[GGA-PBEsol] NiCu₂Sn₄ (R3̄m, No. 166), biaxially strained by -3% in the (0001) plane: DOS near EF (about ±0.2 eV) = 0.393 states/eV per atom, strain energy = 17.73 meV atom⁻¹, average in-plane normal stress (+ tensile, − compressive) = -4.982 GPa
[GGA-PBEsol] ordered HgS₀.₅Se₀.₅ (Pmmn, No. 59) (remark: doubtful): DOS near EF (about ±0.2 eV) = 0.469 states/eV per atom
[optB86b-vdW] CrCo₂Sn (Fm3̄m, No. 225): DOS near EF (about ±0.2 eV) = 0.641 states/eV per atom, avg. Fermi velocity vF = 1.777 10⁵ m/s, spin polarization ratio near the Fermi energy = 94.39 %, largest on-site spin moment = 2.234 μB
[DFT-LDA] CaNiO (P42/mmc), on the lattice of CaNiN (remark: doubtful: the average over energy may be far from the value at the Fermi level itself, and can even change the other way): DOS near EF (about ±0.2 eV) = 0.362 states/eV per atom